{"formula": "amorphous HfO2 surface bearing 6.7 OH groups per nm²", "case": "inhibitor layer of 1-hexyne (bound by BuCCH + OH* → C6H9* + H2O), 1.19 nm² surface unit cell", "xc": "ωB97M-V//r2SCAN+rVV10", "remark": "r2SCAN+rVV10 missed its lab check on layers' densities and losses; one patch of a glass that a learned potential made", "incremental reaction energy per molecule from 0 to 0.8 molecules per nm² [eV]": 0.27, "incremental reaction energy per molecule from 0.8 to 1.7 molecules per nm² [eV]": 0.58, "incremental reaction energy per molecule from 1.7 to 2.5 molecules per nm² [eV]": 0.59, "incremental reaction energy per molecule from 2.5 to 3.3 molecules per nm² [eV]": 0.69, "incremental reaction energy per molecule from 3.3 to 4.2 molecules per nm² [eV]": 0.94}
{"formula": "aq. H2O2 oxidation of Ge(SiH3)(OH)2-SiH3 (Ge-Si bond, SiGe cluster model)", "case": "1 further explicit water, etchant at 1 mol/L, multistep oxidation", "xc": "LC-ωPBE-D3(BJ)/SMD//B3LYP-D4", "remark": "this method missed its lab check", "ΔG of the reactant complex vs. separated reactants (25 °C) [kJ mol⁻¹]": 21.6, "ΔG‡(TS1) relative to separated reactants (Si–O formation + 2 H transfers, 25 °C) [kJ mol⁻¹]": 95.8, "Gibbs free energy change from the isolated reactants to the first intermediate, in which the bond remains intact, at 25 °C [kJ mol⁻¹]": 101.0, "ΔG(isolated reactants → transition state 2) for cleavage of the Ge–Si bond at 25 °C [kJ mol⁻¹]": 119.5, "G(INT2) − G(separated reactants) at 25 °C (bond cleaved, no new bond in its place) [kJ mol⁻¹]": 66.9, "Gibbs energy of the third transition state relative to the separated reactants (Ge-O forms, O-O breaks and 2 H transfers, 25 °C) [kJ/mol]": 120.5}